DFT results

1. slab model of the orthorhombic Pca21 HfO₂ (110) surface (free-standing, 8 cation layers), c-axis polarization, NH-for-O substitution on both sides of the slab (1 per side, cell area 36 Å²): one-shot HSE06 on r²SCAN+rVV10 orbitals and geometries (remark: not checked against measurements) surface energy γ (mean of both faces, relative to the crystal and free NH3 and H2O at 0 K) 2.13 J/m^2, relative energy (references: monoclinic P21/c bulk, free NH₃ and free H₂O, 0 K) 679.5 meV per cation, relative energy of the parent bulk polymorph, referenced to bulk monoclinic P21/c 71.9 meV per cation, E_sub per O replaced by NH (referenced to the clean slab, NH₃ consumed, H₂O formed, negative if favored) 1.054 eV
2. antipolar o-ZrO₂ (100) film (Pbca, freestanding, 3 cation layers thick), hkl relative to a 10.1 Å × 5.3 Å × 5.1 Å cell, unpassivated: r²SCAN+rVV10 (remark: not checked against measurements; it may have no barrier to the lower form; only metastable) surface energy γ (mean of both faces) 2.41 J/m^2, ΔE_tot w.r.t. the bulk P21/c phase 1360.8 meV per cation, relative energy (vs. this slab's lowest-energy structure found) 397 meV per cation, unsigned vacuum potential jump ΔV_vac between opposite faces 0.34 eV
3. freestanding (101)-oriented tetragonal Hf₀.₅Zr₀.₅O₂ (P42/nmc) thin film with a thickness of 5 cation layers, Miller indices referred to a 3.6 × 3.6 × 5.2 Å cell, alternating Hf and Zr planes, 1 HF adsorbed per 45 Å² cell on each surface: LDA on r²SCAN+rVV10 geometries (remark: not checked against measurements) surface energy γ (mean of both faces, relative to the crystal and free HF at 0 K) 0.54 J/m^2, formation energy relative to monoclinic P21/c bulk and gas-phase HF at 0 K 237.1 meV per cation, relative energy of the parent bulk polymorph, referenced to bulk monoclinic P21/c 84.7 meV per cation, energy of adsorption on the initially bare film, per HF (negative when energetically favoured) -2.539 eV